Simulation summary

hybrid DFT (HSE06) run on dolomite-type BaTi(BO3)2 finished: computed band gap Eg = 4.24 eV
G0W0 with spin-orbit coupling run on tolovkite (IrSbS) [P213] finished: computed band gap Eg = 1.92 eV
r2SCAN+U run on Sr3YCrTc3O12 [P1] finished: computed band gap Eg = 1.20 eV
DFT (PBE) run on LiTmAu2 [Fm-3m] (remark: 4f levels left out) finished: computed band gap Eg = 0.00 eV